Computed values

KNiAl$_{2}$(PO$_{4}$)$_{3}$·2H$_{2}$O in C2/c, temperature: 300 K
functional: r²SCAN+U
median mean free path (MFP) of heat-conducting phonons: 5.7 nm
median v$_{g}$ (heat carriers): 2.5 km s⁻¹
median τ of heat-carrying phonons: 2.4 ps

Ba$_{4}$PdP in P2/m
functional: r²SCAN+rVV10
N(E$_{F}$): 0.45 per eV per atom
unrenormalized Sommerfeld coefficient γ$_{0}$: 6.30 mJ/(mol K²)

sodium sulfate-V, temperature: 300 K
functional: DFT-r2SCAN
median mean free path (MFP) of heat-conducting phonons: 6.5 nm
median v$_{g}$ (heat carriers): 2.5 km s⁻¹
median τ of heat-carrying phonons: 2.5 ps

Cu$_{6}$CrO$_{8}$ in Pm$\bar{3}$, temperature: 600 K
functional: r²SCAN+U
phonon thermal conductivity: 6.8 W/(m·K)
κ$_{L}$ (isotopically pure): 6.9 W/(m·K)
lattice contribution to the thermal conductivity with 100 nm grains: 5.2 W/(m·K)
thermal diffusivity α (lattice only): 1.9 mm²/s
isochoric heat capacity per unit volume: 3.70 MJ/(m³ K)
anharmonic phonon linewidth as a percentage of phonon frequency (weighted by heat capacity): 5.7

Sr$_{2}$CdPuO$_{6}$ in P2$_{1}$/c
functional: r²SCAN+U
absolute value of the spin moment μ$_{S}$ at the Pu site (SOC included): 0.03 Bohr magnetons

Hf$_{5}$Rh$_{6}$Au in Immm, Mössbauer signal from 197Au nuclei
functional: DFT-r2SCAN
Mössbauer quadrupole splitting of gold: -0.66 mm/s
principal component of the electric field gradient at the gold site: -6.24 ×10²¹ V/m²
asymmetry parameter of the electric field gradient at Au: 0.08

SrFeRuAs₂ in I4̄m2, tetragonal
functional: DFT-r2SCAN
Néel transition temperature: 573 K

Te-As glass (16 at.% As, balance Te)
functional: DFT-r2SCAN
zero-frequency dielectric constant: 29.731

CsAu(SO$_{4}$)$_{2}$ in P2$_{1}$/c
functional: DFT-r2SCAN
principal component of the electric field gradient at the gold site: 2.32 ×10²¹ V/m²
asymmetry parameter of the electric field gradient at Au: 0.71

monazite-type bismuth phosphate, Bi-site Fe
functional: r²SCAN with HSE06 band edges
no-phonon line energy for hole trapping by the defect in charge state -1: 2.71 eV
structural relaxation energy after a defect of charge -1 captures a hole: 1.00 eV
⟨ħω⟩ (h⁺ capture, initial q = -1): 68 meV
lower bound to the Huang-Rhys S factor for hole capture at a centre in charge state -1: 14.7
classical hole capture barrier (q = -1): 0.73 eV
luminescence peak if a centre of charge -1 captures a hole radiatively: 1.71 eV

film of SrBi$_{2}$Ta$_{2}$O$_{9}$(110) (Cmc2$_{1}$) on PdF$_{4}$(110) (Fdd2)
functional: r²SCAN+rVV10
interfacial dipole: -2.42 eV

K$_{6}$Si$_{2}$O$_{7}$ in P2$_{1}$/c, Si-site B
functional: r²SCAN with HSE06 band edges
classical electron capture barrier ΔE$_{b}$ (initial charge 0): 0.22 eV
E$_{em}$ (radiative e⁻ capture, initial charge 0): 1.20 eV

AgAuTeSe$_{3}$ in P2$_{1}$/m, valence-band holes
functional: r²SCAN + SOC
remark: The undoped crystal's own electrons and holes change the coefficient by 10 μV/K or more up to 10¹⁹ per cm³ at 300 K, up to 10²⁰ at 600 K and up to 10²⁰ at 900 K, and the second set's often at heavier doping and lower temperature too. Those values hang on the overlap, and on giving electrons and holes the same relaxation time. r2SCAN can close a real gap. HSE06 gives these bands a gap of 0.28 eV
thermoelectric power at 900 K and a carrier density of 1e+18 cm⁻³: 1 μV K⁻¹
thermoelectric power at 900 K and a carrier density of 1e+19 cm⁻³: 13 μV K⁻¹

CaMg$_{2}$N$_{2}$ (calcium magnesium nitride) in P$\bar{3}$m1, N-site O, in the growth environment that most promotes this defect
functional: r²SCAN with HSE06 band edges
defect formation energy of the +1 charge state for E$_{F}$ at the valence band edge: -1.09 eV

Ca$_{2}$NbO$_{4}$ in Pbam
functional: DFT-r2SCAN
G: 70.2 GPa
Young's modulus (Y): 181 GPa
Poisson ratio (ν): 0.29
density: 4.44 g/cm^3
bulk modulus: 142 GPa
universal elastic anisotropy index: 0.52

Fm-3m HfB12(111) on P-3m1 Mg3Sb2(0001)
functional: r²SCAN+rVV10
interfacial dipole: 2.10 eV

Cd$_{5}$OS$_{4}$ in I$\bar{4}$m2, O-site N
functional: DFT-HSE06
(0/1-) charge transition level above the VBM: 1.60 eV
(0/1-) charge transition level below the CBM: 0.14 eV

LaPt2Ga in Pnma
functional: DFT-r2SCAN
principal component of the electric field gradient at the platinum site: -22.9 ×10²¹ V/m²
asymmetry parameter of the electric field gradient at Pt: 0.82

Ir(111) on Si3N4(10−10) (α-silicon nitride structure)
functional: r²SCAN+rVV10 with HSE06 band edges
Φ$_{Bn}$: 4.46 eV

La$_{4}$AuPTe$_{2}$ in P2/m
functional: r²SCAN+rVV10
principal component of the electric field gradient at the gold site: -20.1 ×10²¹ V/m²
asymmetry parameter of the electric field gradient at Au: 0.41
absolute value of the nuclear quadrupole coupling constant of gold: 266 MHz
highest NQR transition frequency for Au: 137 MHz

CuCr4VSe8 in F-43m
functional: DFT-r2SCAN
T$_{Curie}$: 361 K
mean-field ordering temperature: 481 K
Weiss constant θ: 440 K
magnon stiffness: 234 meV Å²
A$_{exch}$: 4.5 pJ/m

MnTi$_{2}$Te$_{4}$ in C2/m
functional: r²SCAN + SOC
MAE per unit volume: 0.47 MJ/m³
magneto-crystalline anisotropy energy E$_{MCA}$: 0.18 meV per magnetic atom

Lu2Ru2O7 in Fd-3m, neutral Ru vacancy, Ru-rich
functional: DFT-r2SCAN
remark: ends as Lu on Ru's site beside a vacancy of Lu
defect formation energy: 3.46 eV

tetragonal bismuth oxychloride, Bi-site Pb, in the growth environment that most promotes this defect
functional: r²SCAN+rVV10 with HSE06 band edges
defect formation energy of the +1 charge state for E$_{F}$ at the valence band edge: 0.26 eV

Mn$_{2}$NiSi in I$\bar{4}$m2
functional: r²SCAN + SOC
MAE per unit volume: -0.020 MJ/m³
magneto-crystalline anisotropy energy E$_{MCA}$: -0.0030 meV per magnetic atom

α-quartz silica, O-site F adjacent to O-site N
functional: DFT-r2SCAN
remark: F_O–N_O(0) is lower with its parts further apart
pair binding energy ((F$_{O}$-N$_{O}$) (q = 0) from F$_{O}$ (q = +1) + N$_{O}$ (q = -1), positive if bound): 1.57 eV

BaAu$_{2}$Ga in Pmmn
functional: DFT-r2SCAN
VLT (10 nm film): 34 %

NaNiIO6 in P312
functional: DFT-r2SCAN
single-axis rms displacement u$_{rms}$ (Na, 0 K): 0.067 Å
single-axis rms displacement u$_{rms}$ (Ni, 0 K): 0.035 Å
single-axis rms displacement u$_{rms}$ (I, 0 K): 0.030 Å
single-axis rms displacement u$_{rms}$ (O, 0 K): 0.054 Å

V2FeAl in I4/mmm
functional: r²SCAN + SOC
Fe orbital moment for magnetization along the c axis: 0.054 Bohr magnetons
iron orbital moment m$_{orb}$ for S ∥ a: 0.054 Bohr magnetons

SbOF$_{3}$ in P$\bar{1}$, Sb-site Si, chemical potentials from equilibrium with the compound's decomposition products, position 2i, (x, y, z) = (0.03, 0.03, 0.21)
functional: r²SCAN+rVV10 with HSE06 band edges
remark: further charges may be stable
defect formation energy of the 0 charge state for E$_{F}$ at the valence band edge: 1.74 eV
defect formation energy of the -1 charge state for E$_{F}$ at the valence band edge: 4.37 eV

SrIrSn$_{2}$Ge in I4mm
functional: DFT-r2SCAN
principal component of the electric field gradient at the iridium site: -2.03 ×10²¹ V/m²
asymmetry parameter of the electric field gradient at Ir: 0.00

4H-SiC(0001) with a Co$_{2}$B overlayer
functional: DFT-r2SCAN
interface energy: 2.13 J/m^2